When SrCaO₂ [R3̄m] (1/1 superlattice) is calculated with GW (G₀W₀@r²SCAN), the calculated energy gap is 5.41 eV.
When CrMoB [P4/nbm] (2/2 superlattice) is calculated with r²SCAN+rVV10, the ΔEf is -0.25 eV per atom.
We ran DFT-LDA on CdZn₂SeTe₂ [C222] and found that its density of states N(E) averaged over approximately EF ± 0.4 eV is 0.059 states/eV per atom.
When Ti₃Te [Cmcm] is calculated with r2SCAN meta-GGA, the ΔEf is -0.36 eV per atom.
When CsRbKCu₃AsP [R3m] (1/1 superlattice) is calculated with MACE-MPA-0 (machine-learned potential), the V/N is 29.1 Å^3/atom.
We ran optB86b-vdW on HfTiNb₄ [Amm2] (1/1 superlattice) and found that its density of states N(E) averaged over approximately EF ± 0.4 eV is 1.452 states/eV per atom.
We ran GGA-PBEsol on SrCaMgGa7 [Pmm2] (1 + 1 superlattice) and found that its V/N is 20.8 Å^3/atom.
We ran r²SCAN+rVV10 on Ti₂Cu₅Ni₅ [Pmma] (2/2 superlattice) and found that its V/N is 11.5 Å^3/atom.
We ran MACE-MPA-0 (machine-learned potential) on CoAgPtNiAl₄ [Pmmm] (1/1 superlattice) and found that its V/N is 13.5 Å^3/atom.
When PdPtAuZn [P4/mmm] (1/1 superlattice) is calculated with HSE06 hybrid DFT, the bulk modulus B is 170 GPa.
When SrAuSn₂ [Cmcm] is calculated with GGA-PBEsol, the ΔEf is -0.60 eV per atom.
We ran HSE06 hybrid DFT on CaLaTeSe [P4mm] (4/4 superlattice) and found that its ΔEf is -1.94 eV per atom.
When Cs₂LaScCd₂S₆ [C2/m] (1/1 superlattice) is calculated with r2SCAN meta-GGA, the ΔEf is -1.63 eV per atom.
We ran GGA-PBEsol on Pd₄Si [Cmmm] and found that its density of states N(E) averaged over approximately EF ± 0.4 eV is 0.474 states/eV per atom.
We ran MACE-MPA-0 (machine-learned potential) on Nb2Ir3Ru3 [P-6m2] (1 + 1 superlattice) and found that its modulus of rigidity (Hill average) is 145.8 GPa, its Hill Young's modulus EH is 380.4 GPa, its highest Γ-point phonon frequency of the simulation cell is 204.1 1/cm, its Poisson's ratio (Voigt–Reuss–Hill average) is 0.304, its polycrystalline longitudinal sound velocity is 5.936 km s⁻¹ and its polycrystalline shear wave velocity is 3.147 km s⁻¹.
When Sr₄BiSbBr₂ [P2/m] (1/1 superlattice) is calculated with r2SCAN meta-GGA, the directional harmonic mean hole mass ⟨1/mh*⟩⁻¹ is 0.492 mₑ.
We ran r2SCAN meta-GGA on BaCaPt₄Bi₂Sb₂ [P2₁/m] (2/2 superlattice) and found that its ΔEf is -0.75 eV per atom.
We ran PET-MAD-S 1.6 (machine-learned potential) on Rb₂AgCuTe₂ [P6̄m2] and found that its ΔEf is -0.73 eV per atom.
We ran r2SCAN meta-GGA on LaYAu2O4 [P-6m2] (2 + 2 superlattice) and found that its V/N is 18.0 Å^3/atom.
When MoRuSi [Pnma] is calculated with PET-MAD-S 1.6 (machine-learned potential), the V/N is 13.8 Å^3/atom.
We ran rev-vdW-DF2 on NbSeS [R-3m] (2 + 2 superlattice) and found that its density of states N(E) averaged over approximately EF ± 0.4 eV is 0.539 states/eV per atom.
When Li₂TaNbO₄ [P6̄m2] (1/1 superlattice) is calculated with HSE06 hybrid DFT, the ΔEf is -2.52 eV per atom.
We ran HISS on Sc₄RuCo [I422] and found that its calculated energy gap is 0.00 eV.
When Fe3CoPd2 [P2/m] is calculated with GGA-PBEsol, the unit cell dimension a is 4.371 Å, the unit-cell parameter b is 2.690 Å, the lattice parameter c is 6.416 Å, the density is 9.743 g/cm3, the mean nearest-neighbour (NN) spacing is 2.460 Å and the β (conventional cell) is 96.96 °.
We ran r2SCAN meta-GGA on Ba₄PbP [P4/mmm] and found that its calculated energy gap is 0.00 eV.
We ran r2SCAN meta-GGA on Ca₂Mg₄Se₃S₃ [P2/c] (2/2 superlattice) and found that its V/N is 20.8 Å^3/atom.
When Ru₂Al₃ [I4/mmm] is calculated with HSE03, the V/N is 13.4 Å^3/atom.
We ran GGA-PBEsol on W3Ge [Pm-3n] and found that its calculated energy gap is 0.00 eV.
When TaNbGaC [Pc] (2/2 superlattice) is calculated with r2SCAN meta-GGA, the ΔEf is -0.62 eV per atom.
When KBaSb [P6₃/mmc] is calculated with PET-OMAD-S+D3(BJ) (machine-learned potential), the V/N is 35.2 Å^3/atom.
When FeCoNi2 [P4/mmm] is calculated with WC (remark: doubtful: it includes the strain energy of another functional's geometry), the ΔEf is -0.07 eV per atom.
When Fe₄Pt₆CoNi [P4/mmm] (2/2 superlattice) is calculated with r2SCAN meta-GGA, the density of states N(E) averaged over approximately EF ± 0.4 eV is 0.733 states/eV per atom, the near-EF spin polarization is -59.03 % and the maximum local spin moment is 3.279 μB.